First-principles data

Crystal  Space group  System  Method  Remark  Result
cristobalite-type boron arsenate  -  free carriers (electrons)  r2SCAN+SOC  -  Seebeck coefficient S at T = 900 K and doping concentration 1e+18 cm⁻³ -584 μV/K; Seebeck coefficient S at T = 900 K and doping concentration 1e+19 cm⁻³ -387 μV/K; Seebeck coefficient S at T = 900 K and doping concentration 1e+20 cm⁻³ -199 μV/K; Seebeck coefficient S at T = 900 K and doping concentration 1e+21 cm⁻³ -64 μV/K
monoclinic ordered Mg0.75Zn0.25O  Cm  free carriers (electrons)  HSE06+SOC  -  Seebeck coefficient S at T = 900 K and doping concentration 1e+18 cm⁻³ -498 μV/K; Seebeck coefficient S at T = 900 K and doping concentration 1e+19 cm⁻³ -303 μV/K; Seebeck coefficient S at T = 900 K and doping concentration 1e+20 cm⁻³ -128 μV/K
monoclinic GaCaLiN2  P21/c  free carriers (electrons)  HSE06+SOC  -  Seebeck coefficient S at T = 900 K and doping concentration 1e+18 cm⁻³ -528 μV/K; Seebeck coefficient S at T = 900 K and doping concentration 1e+19 cm⁻³ -337 μV/K; Seebeck coefficient S at T = 900 K and doping concentration 1e+20 cm⁻³ -192 μV/K; Seebeck coefficient S at T = 900 K and doping concentration 1e+21 cm⁻³ -112 μV/K
tetragonal zirconium silicon selenide  P4/nmm  holes  r2SCAN+SOC  The undoped crystal's own electrons and holes change the coefficient by 10 μV/K or more up to 10²⁰ per cm³ at 300 K, up to 10²⁰ at 600 K and up to 10²¹ at 900 K, and the second set's often at heavier doping and lower temperature too. Those values hang on the overlap, and on giving electrons and holes the same relaxation time. r2SCAN can close a real gap. HSE06 gives these bands no gap  Seebeck coefficient S at T = 900 K and doping concentration 1e+18 cm⁻³ 15 μV/K; Seebeck coefficient S at T = 900 K and doping concentration 1e+19 cm⁻³ 16 μV/K; Seebeck coefficient S at T = 900 K and doping concentration 1e+20 cm⁻³ 27 μV/K; Seebeck coefficient S at T = 900 K and doping concentration 1e+21 cm⁻³ 65 μV/K